Calculated properties

Cu1 Fe1 Ga4 O8 (space group I-4m2)
functional: r2SCAN+U
K0: 192 GPa

CsCuSe2 (space group Pmmm), (011) surface
functional: DFT (r2SCAN)
E_surf: 0.20 J/m^2

In3 Pt4 Sr2 (space group Cmce)
functional: linear response in r2SCAN
electron-phonon mass enhancement parameter λ: 0.43

B1 Rh3 Zr1 (space group Pm-3m)
functional: DFT (r2SCAN)
V/N: 13.9 Å³/atom